DFT results

Task: estimate the r2SCAN result for CsK₂Sb (Fm3̄m).
Answer: density 3.43 g/cm³, energy above competing phases -25 meV/atom and cohesive energy 1.80 eV/atom